Calculated properties

LDA run on CdRbSb (#129) finished: frequency of the lowest Γ-point optical mode (negative values denote imaginary frequencies) = 36.55 cm⁻¹
PBEsol run on SnZr₃Ba₄O₁₂ (#123) finished: frequency of the lowest Γ-point optical mode (negative values denote imaginary frequencies) = 58.88 cm⁻¹
PBEsol run on Zn₂Ni₂SbAs (#99), uniaxial strain ε = -1.5% along [001] finished: frequency of the lowest Γ-point optical mode (negative values denote imaginary frequencies) = 90.62 cm⁻¹
PBEsol run on SnCu (#194), cell parameters taken from AuSn finished: frequency of the lowest Γ-point optical mode (negative values denote imaginary frequencies) = 60.43 cm⁻¹
RPBE run on WSSe, 2D slab finished: frequency of the lowest Γ-point optical mode (negative values denote imaginary frequencies) = 185.0 cm⁻¹
SevenNet-l3i5 (machine-learned potential) run on ordered In₀.₅Ga₀.₅N (#156), +2% isotropic strain within the (0001) plane finished: frequency of the lowest Γ-point optical mode (negative values denote imaginary frequencies) = 110.6 cm⁻¹
PBEsol run on CoAl3 (Pm-3m) finished: frequency of the lowest Γ-point optical mode (negative values denote imaginary frequencies) = 150.9 cm⁻¹
MACE-MPA-0 (machine-learned potential) run on ScIn₅N₆ (#25) finished: frequency of the lowest Γ-point optical mode (negative values denote imaginary frequencies) = 58.69 cm⁻¹
PBEsol run on ordered Sn₀.₂₅Si₀.₇₅O₂ (#10), uniaxial strain ε = +1.5% along [001] finished: frequency of the lowest Γ-point optical mode (negative values denote imaginary frequencies) = 172.3 cm⁻¹, one-third of the trace of the high-frequency dielectric tensor = 3.798, mean long-wavelength refractive index = 1.949
PBEsol run on calcite-type ScBO₃, +1.2% shear deformation between [0001] and [11̄00] (remark: doubtful: differences from other cells or methods may come from unequal k-meshes, smearings or other settings) finished: frequency of the lowest Γ-point optical mode (negative values denote imaginary frequencies) = 172.4 cm⁻¹
MACE-MPA-0 (machine-learned potential) run on GeSb₂Te₄, 2D slab finished: frequency of the lowest Γ-point optical mode (negative values denote imaginary frequencies) = 34.20 cm⁻¹
PBEsol run on Mo₂NbTi (#10) finished: frequency of the lowest Γ-point optical mode (negative values denote imaginary frequencies) = 166.2 cm⁻¹